{"compound": "water-solvated [Zn(C4H2O4)(H2O)5] complex", "system": "octahedral, singlet, ligand bound by 1 carboxyl O; ligand, in any protonation state: maleate", "method": "ωB97M-V/SMD//B3LYP-D4 with no outer waters", "HOMO level [eV]": -9.481, "LUMO energy level (E_LUMO, potentially a diffuse state) [eV]": 0.454, "continuum solvation energy [kJ/mol]": -242.7, "dipole moment μ [D]": 19.02}
{"compound": "a-Ga-Zn-O (Ga:Zn = 5:1) containing an H_i defect", "system": "structure 7, 174 atoms per cell", "method": "HSE06 (relaxed in HSE06) + transition-state theory with r²SCAN prefactors", "remark": "a learned potential made the glass; the activation energy is too high, to judge by measurements", "trap-limited defect diffusivity at 100 °C as log10(D in cm²/s), E_F at the CBM, trapping in charge state -1": -16.9, "trap-limited defect diffusivity at 200 °C as log10(D in cm²/s), E_F at the CBM, trapping in charge state -1": -13.6, "trap-limited defect diffusivity at 300 °C as log10(D in cm²/s), E_F at the CBM, trapping in charge state -1": -11.5, "trap-limited defect diffusivity at 400 °C as log10(D in cm²/s), E_F at the CBM, trapping in charge state -1": -10.0}
{"compound": "Co_6/MgO(100) (clean surface)", "system": "most stable structure located, not reacted with the substrate", "method": "rev-vdW-DF2", "remark": "the same calculation in r2SCAN+rVV10 missed its lab check", "E_b/n relative to isolated adatoms (positive = attractive) [eV]": 1.87, "single-atom removal energy, referenced to an isolated adatom on the surface [eV]": 3.06, "energy per atom relative to the bulk metal [eV]": 1.98, "per-atom atomization energy of the supported cluster, to free atoms and the bare surface [eV]": 3.19, "fragmentation energy, N → 4 + 2 atoms, both fragments adsorbed [eV]": 3.07, "fragmentation energy, N → 3 + 3 atoms, both fragments adsorbed [eV]": 3.26}
{"compound": "MnP-type NiSi", "space_group": "Pnma", "system": "(111) top surface, current in that plane and perpendicular to [1-10], single crystal with fully diffuse surfaces", "method": "r²SCAN + a Boltzmann size-effect model", "remark": "not checked against measurements; its bulk resistivity comes from a calculation that missed its lab check", "film resistivity ρ at t = 5 nm, T = 295 K [μΩ·cm]": 26.1, "film resistivity ρ at t = 10 nm, T = 295 K [μΩ·cm]": 17.9, "film resistivity ρ at t = 20 nm, T = 295 K [μΩ·cm]": 13.5}
{"compound": "wurtzite ZnO", "system": "Vac_O–Cu_Zn center, charge +2, spin 1/2, about Cs symmetry, nucleus: Cu with 3 O at 1.85 to 1.89 Å, part of the defect and with the most spin", "method": "r²SCAN on HSE06 geometries", "remark": "transition-metal guests' couplings missed their lab check; much of the isotropic part may be the PAW potential's error; the orbital term is left out, and may be large", "A_iso(⁶³Cu) [MHz]": -231}
{"compound": "monoclinic ZrO2", "system": "Al_Zr, charge 0, spin 1/2, about C1 symmetry, nucleus: O with 3 Zr at 2.03 to 2.18 Å, 2.98 Å from the atom with the most spin", "method": "r²SCAN on HSE06 geometries", "remark": "a lower, rearranged state exists", "electric quadrupole interaction constant eQV_zz/h of O-17 [MHz]": -0.98, "spin density integrated over the atom's Voronoi cell [electrons]": 0.026}
{"compound": "Si-I", "system": "Re_Si", "method": "HSE", "remark": "spin-orbit coupling matters here, and is left out; less sure for a partly filled d or f shell; a charge may not be stable", "(0/1+) level relative to the valence band maximum [eV]": 0.05, "donor ionization energy (0/1+) [eV]": 1.09, "experimental value": "Si (Fd-3m): defect level below the conduction band = 0.35 eV (single crystal, for Re, donor, DLTS)"}
{"compound": "gaseous SiHF3", "method": "PBE0-D3(BJ)", "interatomic distance between the central silicon atom and the hydrogen atom of the ligand [Å]": 1.460, "interatomic distance between the central silicon atom and the fluorine atom of the ligand [Å]": 1.573, "IAO partial charge of the central Si atom [e]": 1.83, "q_Bader(Si), central atom [e]": 3.20}
{"compound": "gaseous Ti(OtBu)3⁺", "system": "singlet, cation of: tris(tert-butoxo)titanium", "method": "ωB97X-D3(BJ)", "Hirshfeld partial charge on titanium [e]": 0.88, "Hirshfeld charge on each tert-butoxo ligand [e]": 0.04}
{"compound": "a-InGaZnO4 model prepared by cooling at 3 K/ps", "system": "O atom (bonded to 2 Ga and 1 Zn; 2.64 Å from the defect) at an O vacancy holding one H (charge -1; as H on metal; the missing O was bonded to 2 In and 1 Ga; nearest metals Ga at 1.5 Å, In at 1.8 Å, In at 2.3 Å, Zn at 3.1 Å and Zn at 3.2 Å)", "method": "HSE06 on r²SCAN geometries", "remark": "such values missed their lab check; a learned potential made the glass; it may ionize in a larger cell; metals trap two of the electrons, and in HSE06 such forms are almost never as stable as charge +1", "C_Q (e²qQ/h) of ¹⁷O [MHz]": 5.58}
{"compound": "the reactant complex of the gas-phase protolysis AlCl3 + (CH3)2NNH2 → Al(CH3N(CH3)NH)Cl2 + HCl", "system": "singlet", "method": "r²SCAN-D4//ωB97X-D3(BJ)", "remark": "not checked against measurements", "H_rel (298 K, separated reactants as zero) [kJ/mol]": -179.4}
{"compound": "nitrided SiO2 on Si(001)", "system": "O atom (bonded to 2 Si at 1.62 to 1.65 Å with an angle of 153°; 3.1 Å from the defect's centre; 0.9 Å into the amorphous SiO2 from the interface) at an N dangling bond (backed by two Si) with S in place of the N (charge 0; 2.1 Å into the amorphous SiO2 from the interface) in a stack", "method": "HSE", "remark": "one small model of the interface", "IAO-derived net atomic charge q(O) in the ground state [e]": -0.90}
{"compound": "gaseous WSF2⁻", "system": "doublet, anion of: difluorosulfidotungsten", "method": "PBE0-D3(BJ)//ωB97X-D3(BJ)", "relative electronic energy of the quartet state (doublet = 0) [eV]": 0.16}
{"compound": "hydroxylated monoclinic HfO2(-111), with 2.3 terminal OH and 2.3 bridging OH per nm²", "system": "Si atom (in C2H7OSi; bonded to O and 2 C, and to O of the surface) of the adsorbed product of the step O-SiMe2(NMe2)* + H2O → O-SiMe2(OH)* + HNMe2 (earlier: SiMe2(NMe2)2 binds at O-H and loses NMe2 as HNMe2), coverage 0.76 per nm²", "method": "HSE06 ΔSCF on r²SCAN+rVV10 geometries", "remark": "its lab check passed, but had no case like this; the product may have lower forms", "Si 2p3/2 XPS binding energy referred to the vacuum level of the surface before adsorption and calibrated to a single measured peak [eV]": 106.65}
{"compound": "clean W(110) surface", "system": "one impact of a neutral 25 eV Cl atom, incident along the normal, on a line that passes 0.87 Å from W at the top and 0.84 Å from W 2.1 Å below the top, slab at 0 K, at the moment of the greatest force on the projectile", "method": "r²SCAN+rVV10 on r²SCAN geometries", "remark": "not checked against measurements; one trajectory, not a mean", "potential energy with respect to the substrate at rest and the projectile at infinite separation [eV]": 13.16}
{"compound": "monoclinic (P21/c) Hf0.5Zr0.5O2 with Ga on 6.25% of the cation sites and Ta on 6.25% of the cation sites", "system": "stress-free, one quasi-random Hf14Zr14Ga2Ta2O64 cell", "method": "r²SCAN", "remark": "not checked against measurements", "ΔE vs. Pca2_1 [meV per formula unit]": -51.7}